Q: What does PBE+D3 give for a neutral vacant bismuth site (site 3 of 4) in Bi2SbTe3 (P3m1) (supercell size: 36 atoms, reference: pure elements) (remark: doubtful: it includes the strain energy of another functional's geometry)?
A: The E_f is 1.5 eV.

Task: estimate the PBE result for a neutral vacant oxygen site (site 2 of 2) in silica (P6_322) (Si-rich limit, 36-atom supercell).
Answer: E_f 1.1 eV

Q: What does BLYP give for a neutral vacant copper site (16-fold site) in Cu5Lu (I-4m2) (in-plane strain: -2% biaxial, plane: (001), cell size: 24 atoms, μ_Cu at the Cu-rich limit) (remark: doubtful: it includes the strain energy of another functional's geometry)?
A: The E_f is 1.0 eV.

Q: What does LDA give for neutral interstitial lithium in NiSi3P4 (I-42m) (supercell size: 32 atoms, reference: pure elements)?
A: The E_f is 0.3 eV.

Task: estimate the SevenNet-l3i5 (machine-learned potential) result for a neutral fluorine interstitial in GaAlF6 (R-3) (supercell size: 32 atoms, reference: pure elements).
Answer: E_f 1.6 eV

Q: What does PBE give for a neutral vacant nitrogen site (next to 6 Mo) in Mo3WN4 (P-6m2) (supercell size: 32 atoms, reference: pure elements)?
A: The E_f is 1.3 eV.

Q: What does MACE-MPA-0 (machine-learned potential) give for a neutral vacant copper site (next to 1 Br, 3 Cl and 1 Cu) in Cu2ClBr (P2_13) (supercell size: 32 atoms, reference: pure elements)?
A: The E_f is -0.9 eV.

Task: estimate the PBE+D3 result for a neutral vacant nitrogen site (site 2 of 2) in beta-silicon nitride (Si-rich limit, 28-atom supercell) (remark: doubtful: it includes the strain energy of another functional's geometry).
Answer: E_f 3.4 eV

Q: What does LDA give for a neutral sulfur-on-selenium antisite in Zn2SSe (R3m) (supercell size: 28 atoms, reference: pure elements) (remark: doubtful: it includes the strain energy of another functional's geometry)?
A: The E_f is -0.6 eV.

Task: estimate the r2SCAN result for a neutral vacant tantalum site in NbTaO5 (Immm) (supercell size: 42 atoms, reference: pure elements) (remark: doubtful).
Answer: E_f 18.3 eV

Task: estimate the PET-OMat-S (machine-learned potential) result for a neutral zirconium-on-barium antisite (site 1 of 2) in Sn2ZrBa3O9 (P4/mmm) (supercell size: 30 atoms, reference: pure elements).
Answer: E_f 1.5 eV

Task: estimate the PBE result for a neutral As-on-Al antisite in zinc-blende AlAs (F-43m) (32-atom cell, As-rich).
Answer: E_f 1.2 eV